DFT results

PBEsol run on Mg3ZnV2O8 (space group R-3m), +2.4% uniaxial strain along [0001] finished: net magnetic moment μ = 0.14 μB/atom
AM05 run on cubic perovskite thallium manganese fluoride, -2% strain applied along the [001] axis finished: net magnetic moment μ = 0.00 μB/atom
HLE16 run on Sc2TiVO6 (space group No. 146) (remark: not the ground state) finished: net magnetic moment μ = 0.30 μB/atom
TPSS run on MoCo2Pt (space group No. 139), pressurized to 10 GPa finished: net magnetic moment μ = 0.00 μB/atom